L21 TiRu2Si
functional: HSEsol
unit-cell edge length a: 5.900 Å
experimental value: a = 5.96 Å (L2_1, powder, XRD Rietveld refinement)

cubic CeN (Fm-3m, #225)
functional: BLYP
unit-cell edge length a: 5.147 Å
experimental value: a = 5.01 Å (NaCl type)